Computed values

Calculations on CrMnPt4Al2 (space group P4mm) with PBEsol+DMFT yield a largest lasting moment of a d shell in the paramagnet of 3.856 μB and a largest instantaneous moment of a d shell of 4.017 μB.